First-principles data

formula & space group & method & remark & energy of mixing from Ba2IrNiO6 and Sr2IrNiO6 in the Fm-3m structure [meV/atom] \\
\hline
BaSrIrNiO6 & F-43m & MACE-MPA-0 (machine-learned potential) & doubtful: the cell and its end members may not have kept one structure & 4.979 \\